r²SCAN run on Nb3Mn5Al2 (space group I4/m) finished: net magnetization = 1.11 Bohr magnetons per atom
r²SCAN+rVV10 run on AuGeSe3 (space group P2_1/c) finished: net magnetization = 0.00 Bohr magnetons per atom
r²SCAN+rVV10 run on BiGeTe3 (space group P-31c) finished: net magnetization = 0.00 Bohr magnetons per atom
r²SCAN run on Ca2Mg3CdNiS7 (space group R-3m) finished: net magnetization = 0.00 Bohr magnetons per atom
r²SCAN run on Cu2Cd2O5 (space group Fdd2) finished: net magnetization = 0.00 Bohr magnetons per atom
r²SCAN run on Li31Mg8Mn7N28 (space group P1) (remark: the magnetic order is undecided) finished: net magnetization = 0.16 Bohr magnetons per atom
optB86b-vdW run on Ba2Sr2BiSbTe (space group P2_12_12_1) finished: net magnetization = 0.00 Bohr magnetons per atom
r²SCAN+rVV10 run on Bi3GaSe6 (space group Pm) finished: net magnetization = 0.00 Bohr magnetons per atom
r²SCAN+rVV10 run on HfZrSn2O6 (space group R3) finished: net magnetization = 0.00 Bohr magnetons per atom
r²SCAN run on InTi3S6 (space group P-31m) finished: net magnetization = 0.00 Bohr magnetons per atom
r²SCAN+rVV10 run on Cu4Bi2O (space group P2_1/m) finished: net magnetization = 0.00 Bohr magnetons per atom
r²SCAN+rVV10 run on Mn5CP2 (space group C2/m) (remark: the magnetic order is undecided) finished: net magnetization = 1.52 Bohr magnetons per atom
r²SCAN+rVV10 run on antimony arsenide (space group Pnma) finished: net magnetization = 0.00 Bohr magnetons per atom
r²SCAN+rVV10 run on Li2TlBi (space group P63/mmc) finished: net magnetization = 0.00 Bohr magnetons per atom
r²SCAN run on Ba2ZnIrO6 (space group R-3m) finished: net magnetization = 0.00 Bohr magnetons per atom
r²SCAN+rVV10 run on Bi2PtO6 (space group Pna2_1) finished: net magnetization = 0.00 Bohr magnetons per atom
LAK run on chalcopyrite-type BeSiP2 finished: net magnetization = 0.00 Bohr magnetons per atom
HSEsol run on In4C4PH12ClF12 (space group F-43m) finished: net magnetization = 0.00 Bohr magnetons per atom
r²SCAN run on Cr3GaC (space group Cmcm) finished: net magnetization = 0.00 Bohr magnetons per atom
r²SCAN run on CaIr2O5 (space group Pbam) (remark: the magnetic order is undecided) finished: net magnetization = 0.00 Bohr magnetons per atom
r²SCAN+rVV10 run on NaSc3Sb2O8 (space group P-3m1) finished: net magnetization = 0.00 Bohr magnetons per atom
r²SCAN run on Y9Sb7O24 (space group Cmm2) finished: net magnetization = 0.00 Bohr magnetons per atom
r²SCAN run on Mg2VO4 (space group P2_1/m) (remark: the magnetic order is undecided) finished: net magnetization = 0.14 Bohr magnetons per atom
r²SCAN+rVV10 run on Zn3SnSe5 (space group P6_3/mmc) finished: net magnetization = 0.00 Bohr magnetons per atom
r²SCAN+rVV10 run on Ir2OS3 (space group P1) finished: net magnetization = 0.00 Bohr magnetons per atom
r²SCAN+U run on CuTaO3 (space group R-3c) finished: net magnetization = 0.00 Bohr magnetons per atom
r²SCAN+rVV10 run on ScAlZrSe5 (space group P-1) finished: net magnetization = 0.00 Bohr magnetons per atom
r²SCAN run on GeNbO (space group I4/mmm) finished: net magnetization = 0.00 Bohr magnetons per atom
r²SCAN run on Zn3Ni2Al3S8 (space group P-4) (remark: the magnetic order is undecided) finished: net magnetization = 0.06 Bohr magnetons per atom
r²SCAN run on LiFe4N4 (space group P2_1/m) finished: net magnetization = 0.00 Bohr magnetons per atom
r²SCAN run on Zr3I4Br2 (space group P31m) finished: net magnetization = 0.00 Bohr magnetons per atom
r²SCAN+U run on GaVO3 (space group R-3) finished: net magnetization = 0.00 Bohr magnetons per atom